DD-RSH-CAM run on monoclinic AgAlGe₂O₆ (C2/c), Ag monovacancy (remark: further charges may be stable) finished: transition level above valence band (0/-1) = 1.66 eV, transition level below conduction band (0/-1) = 3.86 eV
r2SCAN with HSE06 band edges run on orthorhombic strontium scandium sulfide SrSc₂S₄ (Pnma), N atom occupying a S lattice site, direct coordinates 0.09 0.25 0.57, Wyckoff symbol 4c (remark: further charges may be stable) finished: transition level above valence band (+2/-1) = 0.37 eV, transition level below conduction band (+2/-1) = 1.96 eV